Computed values

* polar orthorhombic hafnium dioxide in Pca2$_{1}$, interstitial Fe: DFT (r2SCAN) Bader charge of the Fe atom in charge state -2 -0.08 e